Compound & System & Functional & Remark & Result \\
\hline
structural model 2 of SiO$_2$ on (111)-oriented Si & Si atom (bonded to 4 Si at 2.35 to 2.37 Å; 1.7 Å into the Si from the interface) in a stack & HSE06 ΔSCF & atoms' shifts narrowly missed their lab check; one small model of the interface; the frozen core made Si's shifts 12% too large in test molecules & Si 2p CLS vs. mean BE inside the Si -0.16 eV \\
silicon & lithium–aluminum complex (Li$_{\mathrm{i}}$–Al$_{\mathrm{Si}}$), charge 0, atom: Si with 3 Si at 2.34 Å and 1 Al at 2.37 Å, 2.4 Å from the defect & HSE06 ΔSCF on r²SCAN geometries & such values missed their lab check; one k-point can split like atoms by about 0.3 eV; the frozen core may make Si's shifts 10 to 20% too large & Si 2p core-level binding energy shift from the defect-free crystal -0.53 eV \\
SiO$_2$ on the polar planes of SiC (4H polytype) & Si atom (bonded to 4 C at 1.78 to 1.89 Å; 2.6 Å from the defect's centre; 3.6 Å into the 4H-SiC from the interface at the C face (000-1) of 4H-SiC) at interstitial C (charge 0; spin moment 2 μB; 6.1 Å into the 4H-SiC from the interface at the C face (000-1) of 4H-SiC) in a stack & r²SCAN ΔSCF on HSE06 geometries & atoms' shifts narrowly missed their lab check; one small model of the interface; the mean of any spin-split line; the frozen core made Si's shifts 12% too large in test molecules & ΔE$_B$(Si 2p) relative to the same atom in the defect-free system -0.46 eV \\